{"formula": "the transition state of the gas-phase protolysis SiH2ClOH + H2O → SiH2(OH)2 + HCl", "case": "singlet path", "xc": "ωB97X-D3(BJ)", "r(H–Cl) for the bond being formed [Å]": 2.03, "H–Cl Mayer bond order (forming bond)": 0.17}
{"formula": "the reactant complex of the gas-phase silylation Ni(tmeda)Cl2 + SiH2Cl2 → Ni(SiHCl2)(tmeda)Cl + HCl", "case": "triplet; tmeda: tetramethylethylenediamine", "xc": "ωB97X-D3(BJ)", "H-Cl bond distance (bond that forms during the reaction) [Å]": 2.96, "H-Cl Mayer bond order (bond formed by the reaction)": 0.00}
{"formula": "the transition state of the gas-phase protolysis TiCpCl2F + HF → TiCpClF2 + HCl", "case": "singlet path", "xc": "ωB97X-D3(BJ)", "r(H–Cl) for the bond being formed [Å]": 1.47, "H–Cl Mayer bond order (forming bond)": 0.57}
{"formula": "first-order saddle point on the gas-phase protolysis pathway from SiHCl₃ + HBr to SiHBrCl₂ + HCl", "case": "singlet reaction channel", "xc": "ωB97X-D3(BJ)", "r(H–Cl) for the bond being formed [Å]": 1.40, "H–Cl Mayer bond order (forming bond)": 0.68}
{"formula": "transition state for formation of V(SiHCl₂)Cl₃ and HCl from VCl₄ and SiH₂Cl₂ by homogeneous vapor-phase silylation", "case": "along the doublet reaction coordinate", "xc": "ωB97X-D3(BJ)", "remark": "spin-contaminated", "r(H–Cl) for the bond being formed [Å]": 1.43, "H–Cl Mayer bond order (forming bond)": 0.56}
{"formula": "the reactant complex of the gas-phase protolysis Rh(OH)Cl2 + H2O → Rh(OH)2Cl + HCl", "case": "singlet", "xc": "ωB97X-D3(BJ)", "H-Cl bond distance (bond that forms during the reaction) [Å]": 2.60, "H-Cl Mayer bond order (bond formed by the reaction)": 0.04}
{"formula": "pre-reactive complex of the gas-phase protonolysis reaction WOCl₄ + CH₃C(O)OH -> WO(CH₃C(O)O)Cl₃ + HCl", "case": "spin singlet", "xc": "ωB97X-D3(BJ)", "H-Cl bond distance (bond that forms during the reaction) [Å]": 2.14, "H-Cl Mayer bond order (bond formed by the reaction)": 0.12}
{"formula": "the transition state of the gas-phase protolysis WH2Cl3 + H2 → WH3Cl2 + HCl", "case": "doublet path", "xc": "ωB97X-D3(BJ)", "r(H–Cl) for the bond being formed [Å]": 1.44, "H–Cl Mayer bond order (forming bond)": 0.59}
{"formula": "pre-reaction complex of the gas-phase protolysis IrCl(CO)₃ + (CH₃)₃CNH₂ → Ir((CH₃)₃CNH)(CO)₃ + HCl", "case": "spin singlet", "xc": "ωB97X-D3(BJ)", "H-Cl bond distance (bond that forms during the reaction) [Å]": 2.82, "H-Cl Mayer bond order (bond formed by the reaction)": 0.00}
{"formula": "reactant-side complex (gas-phase protolysis, Rh(CH₃O)Cl₂ + CH₃OH → Rh(CH₃O)₂Cl + HCl)", "case": "spin singlet", "xc": "ωB97X-D3(BJ)", "H-Cl bond distance (bond that forms during the reaction) [Å]": 3.58, "H-Cl Mayer bond order (bond formed by the reaction)": 0.00}
{"formula": "first-order saddle point on the gas-phase protolysis pathway from MoO₂Cl₂ + CH₃CH₂OH to MoO₂(CH₃CH₂O)Cl + HCl", "case": "singlet reaction channel", "xc": "ωB97X-D3(BJ)", "r(H–Cl) for the bond being formed [Å]": 1.47, "H–Cl Mayer bond order (forming bond)": 0.62}
{"formula": "first-order saddle point on the gas-phase protolysis pathway from Mo(CH₃O)Cl₃ + CH₃OH to Mo(CH₃O)₂Cl₂ + HCl", "case": "triplet PES", "xc": "ωB97X-D3(BJ)", "r(H–Cl) for the bond being formed [Å]": 1.44, "H–Cl Mayer bond order (forming bond)": 0.66}